Crystal  Case  Method  Remark  Closest Cl···Zr contact, Cl of the molecule to Zr of the surface [Å]  Shortest distance from the molecule's Mo to an inhibitor's O [Å]  Closest Mo···O contact, Mo of the molecule to O of the surface [Å]  Height of the precursor Mo atom above the topmost heavy atom of the undisturbed layer [Å]  Bader charge of the adsorbate [e]
hydroxylated m-ZrO2(-111) slab carrying 4.5 bridging OH per nm²  MoO2Cl2 adsorbed on a full inhibitor layer of acetylacetone (enol) (bound by Hacac + OH* → C5H7O2* + H2O; 3.0 per nm²), less one molecule per cell,, slab cell with a surface area of 1.33 nm²  r2SCAN+rVV10  the reference layer relaxed to a lower form  3.03  2.51  2.20  -1.4  -0.13